Computed values

formula, space group, system, method, remark, result
clean (110) surface of RuAl, -, "Ga atom (in ClGa; bonded to Cl, and to 2 Ru of the surface) of reacted GaCl3 (split into ClGa (on Ru) and 2 × Cl (on Al and Ru)), surface coverage 1.00 nm⁻²", r2SCAN ΔSCF on r2SCAN+rVV10 geometries, "its lab check passed, but had no case like this; its calibration, in a metal, may not carry over; other products may be lower", "Ga 2p3/2 core-level binding energy (CLBE, Fermi-level reference, aligned to one measured peak) 1116.45 eV"
the coincidence interface of Ir(111) with TiN(001), -, "matched at 16:11 surface cells, rotated by 4.3°, TiN strained by 3.6% and 0.3%", RPBE, "the same calculation in r2SCAN missed its lab check; an idealized interface; the partner is strained, as a thick film wouldn't be; a lower structure may exist", "work of adhesion, Wad 1.39 J m-2"
monoclinic HfO2(-111) hydroxylated to 2.3 bridged and 2.3 terminal OH groups/nm², -, "surface Hf atom (bonded to 6 O, and to O of the adsorbate; 1.8 Å below the adsorbate-free surface's top heavy atom) beside intact adsorbed BuPO3H2, surface coverage 0.76 nm⁻²", PBEsol ΔSCF on r2SCAN+rVV10 geometries, "its lab check passed, but had no case like this; its calibration, in a metal, may not carry over; at best metastable, as a reacted form is lower; less sure for a transition metal in a compound", Hf 4f7/2 XPS peak position on a binding-energy scale zeroed at the adsorbate-free surface's vacuum level and calibrated with one measured line 21.08 eV
amorphous 3:2:1 indium-gallium-zinc oxide, -, "O atom (neighbours Ga at 1.92 Å (which has 3 O), In at 2.13 Å (6 O), In at 2.16 Å (5 O); 3.0 Å from the defect) at an O vacancy (charge 0; the missing O was bonded to 3 In and 1 Ga; nearest metals Ga at 1.4 Å, In at 1.8 Å, In at 2.3 Å, In at 2.9 Å and Ga at 3.7 Å)", LAK ΔSCF on r2SCAN geometries, not checked against measurements; a learned potential made the glass; the structure isn't a minimum in HSE06, O 1s binding energy relative to the average for oxygen in the defect-free film -0.19 eV
a-SiO2 functionalized with OH at 4.1 groups/nm², -, "surface O atom (bonded to Si, and to Si of the adsorbate; 0.5 Å below the adsorbate-free surface's top heavy atom; one of 3 alike) beside the adsorbed product of the step O-H* + (O)2SiCl2* → (O)3SiCl* + HCl (earlier: SiCl4 binds at O-H and loses Cl as HCl, then the grafted group loses Cl as HCl to another O-H), surface coverage 0.69 nm⁻²", r2SCAN+rVV10, "one small patch, and a learned potential made the glass; the surface is metastable, as it has a lower form; the product may have lower forms", bond length d(O-Si) 1.65 Å; surface–adsorbate O–Si bond length 1.64 Å
the sublimation Cu2(C10H17N2)2(s) → Cu2(C10H17N2)2(g) (C10H17N2 has SMILES CC1(C)CC2CC(C)(C)[N-]C2=N1), -, "molecular crystal, space group Pbca, 4 formula units per primitive cell", r2SCAN+rVV10//rev-vdW-DF2, the same calculation in rev-vdW-DF2 missed its lab check on differences between like compounds, energy of sublimation in the static-lattice approximation 161.5 kJ/mol; solid-to-gas enthalpy change at 298 K 158.9 kJ/mol
amorphous 5:1:6 indium-gallium-zinc oxide, -, "Zn atom (bonded to 4 O; 3.98 Å from the defect) at interstitial H (charge +1; as a hydroxyl; nearest metals Zn at 2.5 Å, Zn at 2.6 Å, In at 2.7 Å, In at 3.0 Å and Zn at 3.3 Å)", HSE06 on r2SCAN geometries, such values missed their lab check; a learned potential made the glass, ⁶⁷Zn quadrupolar coupling constant C_Q -19.0 MHz
BN adsorbed on the Rh(111) surface, -, -, r2SCAN+rVV10//rev-vdW-DF2, the same calculation in rev-vdW-DF2 missed its lab check; the slab's lower magnetic state isn't used, "reaction energy to form it from the gases BH3, NH3 and H2 -0.74 eV"
rutile SnO2, P42/mnm, "Ga on Sn's site, in its lowest form at each charge", HSE, not checked against measurements, "ΔV_rel (q = +1, EF = EV) -1.6 Å^3; relaxation volume of the defect with charge +1, electron chemical potential at the CBM 7.2 Å^3"
the reaction Al(CH3CH(CH2)CH3)(MeCp)* → Al(MeCp)* + CH3CH(CH2)CH3* on Al/Sc-terminated Al3Sc(111), -, -, rev-vdW-DF2, this method missed its lab check, barrier height from the adsorbed reactant to the transition state 0.69 eV
amorphous 3:1:1 indium-gallium-zinc oxide, -, "O atom (bonded to 4 In; 3.99 Å from the defect) at interstitial H (charge +1; as a hydroxyl; nearest metals In at 2.5 Å, In at 2.8 Å, In at 2.9 Å, In at 3.1 Å and In at 3.1 Å)", LAK on r2SCAN geometries, such values missed their lab check; a learned potential made the glass, NQCC C_Q for ¹⁷O 2.13 MHz
glassy InGaZnO4, -, "Ga atom (bonded to 5 O; to 4 O without the defect; 3.34 Å from the defect) at an O vacancy holding two H (charge 0; as two H on metals; the missing O was bonded to 1 Ga and 2 Zn; nearest metals Zn at 1.5 Å, Zn at 2.7 Å, Zn at 2.8 Å, Zn at 3.5 Å and Ga at 3.5 Å)", r²SCAN, such values missed their lab check; a learned potential made the glass; the structure isn't a minimum in HSE06; includes a lasting rearrangement of the glass, ⁷¹Ga C_Q -7.8 MHz; quadrupolar asymmetry parameter ηQ 0.59
polar orthorhombic (Pca21) Hf0.5Zr0.5O2 with Sc on 3.12% of the cation sites and Ta on 3.12% of the cation sites, -, "stress-free, one quasi-random Hf15Zr15ScTaO64 cell, uniform polarization reversal through the tetragonal structure", r²SCAN, not checked against measurements, "ferroelectric switching barrier 62.1 meV per formula unit; energy of the polarization-reversed state with respect to the starting state, for a fixed dopant arrangement 0.3 meV per formula unit; switched charge density along c divided by two (Ps) 51.9 μC/cm2"
"aqueous conversion of [La(H3SiO4)(H2O)7]²⁺ (square antiprismatic, singlet, ligand bound by 1 O, protonated at O ×3) to [La(H3SiO4)(H2O)5]²⁺ (octahedral, singlet, ligand bound by 1 O, protonated at O ×3)", -, "balanced by liquid water; ligand, in any protonation state: silicate", PBE0-D3(BJ)/SMD//B3LYP-D4 with no outer waters, not checked against measurements, Gibbs energy change under standard-state conditions at 25 °C 9.2 kJ/mol
gaseous dimethoxydimethylsilane (SiMe2(OMe)2), -, "C atom (bonded to 3 H and Si; one of 2 alike), isolated molecule", r2SCAN+rVV10, -, bond length d(C-H) 1.09 Å; bond length d(C-Si) 1.85 Å
a-Si3N4 with 4.3 NH2 and 4.3 NH groups per nm² after chemisorption of Mo(cht)(CO)3 as Mo(cht)(CO)2* with loss of CO, -, "reaction Mo(cht)(CO)2* + H2 → Mo(cht)(CO)2(H2) (which leaves the surface), slab cell with a surface area of 1.16 nm²", optB88-vdW//r2SCAN+rVV10, not checked against measurements; a lower path may exist; its edge-sharing tetrahedra may be unusually reactive; one patch of a glass that a learned potential made; the slab has a lower form, "activation energy Ea referenced to the adsorbed state 1.05 eV; transition-state level, with the zero of energy at the separated reactants 0.95 eV"
Wulff shape of non-polar orthorhombic (Pbcn) Hf0.5Zr0.5O2, -, "bare, built from the faces (001), (010), (011), (100), (101), (110), (111)", r2SCAN+rVV10, not checked against measurements, area share of the (101) faces 8 %
Zn/O co-substituted zinc-blende AlN with cation-site Zn and anion-site O fractions of 8.33% and 8.33% respectively, -, "zero external stress, random alloy modelled by one Al44Zn4N44O4 SQS", r2SCAN+rVV10, not checked against measurements, relative energy with respect to the wurtzite phase 36.0 meV per formula unit
gas-phase reaction Si2Cl6 → SiCl4 + SiCl2, -, -, rev-vdW-DF2//PBE0-D3(BJ), not checked against measurements, reaction enthalpy at 298 K 127.7 kJ/mol
"initially bare Ge(100), with buckled dimers (p(2×2)), after adsorbing 12.5 F per nm²", -, 1.28 nm² cell, rev-vdW-DF2//r2SCAN+rVV10, "a rebuilt layer, which a real surface needn't reach; r2SCAN+rVV10 missed its lab check on level shifts", ΔE_vac vs. the unmodified surface (referenced to the potential deep in the slab) 2.58 eV
Mo(PhEt)2 adsorbed on Mo(110) precovered with 9.1 O per nm², -, "1.75 nm² cell, PhEt: ethylbenzene", rev-vdW-DF2, "this method missed its lab check on clean surfaces; includes a transfer of charge that depends on the cell, and is probably overstated", binding energy to the surface (negative if bound) -1.76 eV
gas-phase dissociation ReO(NMe2) → Re(NMe2) + O, -, -, ωB97M-V//ωB97X-D3(BJ), not checked against measurements, bond dissociation energy D_0 6.74 eV
wurtzite AlN alloyed with Y at 33.3% of the cation sites, -, "single-domain (0001) epitaxial film, +3% biaxial strain, alloy modeled by one Al32Y16N48 SQS", LDA, the same calculation in r2SCAN+rVV10 missed its lab check, "piezoelectric modulus d33,f of a laterally clamped film along the surface normal 14.75 pm/V"
"Hf(OtBu)4 adsorbed on TiN(111), with a full layer of O in the places of the next N", -, "coverage 0.68 × 10¹⁴ cm⁻², molecular state", vdW-DF2, an idealized termination; a bond of the surface opens, d_min(O_ads-Ti_surf) 2.07 Å